DFT results

crystal & space group & system & method & remark & result & experimental value \\
\hline
CoPd2Ni & Cmmm & - & PET-OMat-S (machine-learned potential) & - & ΔE$_f$ 0.0 eV/atom & - \\
Mo2SeSTe2 & - & sheet & rSCAN & doubtful & CBM depth below vacuum 4.6 eV & - \\
KNaLi6Pb2O8 & P1 & - & r2SCAN+rVV10 & - & conduction-band effective mass 0.46 m_0 & - \\
TiNb$_2$Mo$_2$N$_5$ & #156 & neutral Ti antisite on the Mo site (Ti$_{\mathrm{Mo}}$) (site 1 of 2), 40-atom supercell, elemental reference states & PET-MAD-S 1.6 (machine-learned potential) & - & E$_f$ -3.7 eV & - \\
SnSiGe$_2$ & #160 & (11$\bar{2}$0) slab, 8.2 Å film with H-terminated surfaces & GGA-PBEsol & - & calculated minimum direct band gap 1.080 eV & - \\
ZrSiC2 & R3m & - & PET-OMat-S (machine-learned potential) & doubtful: the cell is unstable against strain in DFT & G$_{Hill}$ 54.06 GPa; Young's modulus E in the Hill approximation 145.1 GPa; C$_{11}$ 262.9 GPa; C$_{12}$ 81.47 GPa; C$_{13}$ 90.27 GPa; C$_{33}$ 335.4 GPa & - \\
Ga$_2$NP & #156 & (11$\bar{2}$0) slab, 7.1 Å slab & PBEsol+D3 & - & ionisation energy 5.4 eV & - \\
Ba$_2$CaPbNb$_4$O$_{12}$ & #69 & neutral Nb monovacancy (V$_{\mathrm{Nb}}$), 40-atom supercell, elemental reference states & DFT-LDA & doubtful: it includes the strain energy of another functional's geometry & E$_f$ 2.5 eV & - \\
scheelite-type BaWO$_4$ & - & (001) slab, 6.5 Å slab & optB88-vdW & - & calculated minimum direct band gap 4.542 eV & - \\
W2SSeTe2 & P3m1 & neutral Te-on-W antisite (next to 3 S and 3 Te), 24-atom cell & r2SCAN+rVV10 & - & mean radial displacement of the defect's first coordination shell (positive outward) 0.247 Å; largest displacement magnitude among host-lattice atoms 0.532 Å & - \\
wurtzite ZnTe & #186 & substitutional As on the Te site (As$_{\mathrm{Te}}$), substituted fraction x = 1/18 & DFT-LDA & doubtful: it includes the strain energy of another functional's geometry & ΔE$_{sub}$ 1.0 eV & - \\
Mo2S2SeTe & P3m1 & - & HSEsol & - & calculated largest gap near E$_F$ 0.764 eV; calculated energy of the lowest unoccupied state relative to the highest occupied state 0.764 eV & - \\
Pb$_2$Si$_4$C$_5$Ge & #6 & - & revTPSS & doubtful: it includes the strain energy of another functional's geometry & ΔE$_f$ 0.4 eV/atom & - \\
Ga$_4$SeS$_3$ & #156 & neutral Se antisite on the S site (Se$_{\mathrm{S}}$) (site 1 of 3), 32-atom supercell & PBE+D3(BJ) & - & calculated largest gap near E$_F$ 1.328 eV; calculated energy of the lowest unoccupied state relative to the highest occupied state 1.328 eV & - \\
MoRu$_2$Ir$_2$Al$_4$ & #156 & neutral Al monovacancy (V$_{\mathrm{Al}}$) (next to 6 Al and 4 Ir), 36-atom supercell, elemental reference states & r²SCAN & doubtful: a label or description may not fit the structure that was computed & E$_f$ 1.6 eV & - \\
scheelite-type SrMoO$_4$ & #88 & - & PBE0@PBE & - & calculated largest gap near E$_F$ 6.332 eV; calculated energy of the lowest unoccupied state relative to the highest occupied state 6.332 eV & - \\
HgZnSeTe & #156 & (11$\bar{2}$0) slab, 8.6 Å slab & LAK & - & CBM depth below vacuum 4.2 eV & - \\
InGaBi2 & R-3m & (11-20) surface, 6.4 Å film & PW91 & doubtful: it includes the strain energy of another functional's geometry & surface energy per unit area 0.3 J/m2 & - \\
Ti$_2$CoCu & #11 & (010) slab, 4.5 Å slab & GGA-PBEsol & doubtful: it includes the strain energy of another functional's geometry & surface energy per unit area 2.6 J/m2 & - \\
Ga$_3$As$_2$Bi & #1 & - & GGA-PBEsol & - & calculated energy of the lowest unoccupied state relative to the highest occupied state 0.000 eV & - \\
Sc3AlN4 & C2/m & (010) surface, 7.7 Å film & GGA-PBEsol & - & average nearest-neighbor distance 2.037 Å; geometric slab thickness excluding atomic radii 6.127 Å; min. internuclear distance 1.878 Å & - \\
NaAgO & #216 & - & GGA-PBEsol & - & ΔE$_f$ -0.5 eV/atom & - \\
Ge4STeSe2 & Pm & - & rVV10 & - & ΔE$_f$ -0.2 eV/atom & - \\
Ga$_3$Ge$_2$ & #166 & neutral Ge antisite on the Ga site (Ge$_{\mathrm{Ga}}$) (next to 9 Ga and 3 Ge), 35-atom supercell, Ga-rich conditions & GGA-PBE & - & E$_f$ 0.0 eV & - \\
W$_3$Mo$_2$ & #12 & (100) slab, 19.2 Å slab & DFT-LDA & - & calculated band gap 0.0 eV & - \\
In$_3$Al$_5$GaN$_9$ & #8 & near pair & HSE06@PBE & - & calculated largest gap near E$_F$ 1.583 eV; calculated energy of the lowest unoccupied state relative to the highest occupied state 1.583 eV & - \\
MgSiO$_3$ ilmenite & - & (10$\bar{1}$1) slab, 15.6 Å slab & PBE+D3(BJ) & - & CBM depth below vacuum 2.0 eV & - \\
Ta$_3$Ge$_5$Si & #5 & neutral Ge monovacancy (V$_{\mathrm{Ge}}$) (next to 5 Ge and 5 Ta), 27-atom supercell & r2SCAN+D3(BJ) & - & density of states within about 0.4 eV of the Fermi energy 0.323 states/eV per atom & - \\
LaPd2Ge2 & I4/mmm & (100) surface, 6.5 Å film & GGA-PBEsol & - & workfunction 4.0 eV & - \\
bct Si & #139 & - & GFN1-xTB (tight binding) & - & bulk elastic modulus 78 GPa & Si (Fd-3m): bulk modulus = 100 GPa (single crystal, 298 K, from single-crystal elastic constants) \\
Ag3Sb & Pmm2 & Zn substituting for Ag (site 2 of 3), under -0.5% of biaxial strain in the (001) plane, 16.7% Zn & GGA-PBEsol & - & unit cell dimension a 3.137 Å; lattice constant b 4.660 Å; cell length c 5.152 Å; ⟨d⟩ from the doped site to its 12 NNs 2.984 Å; ΔV$_{atom}$/V$_{atom}$ 0.310 % & - \\
B20 PtAl & - & - & EAM (force field) & - & volume 15 Å³/atom & - \\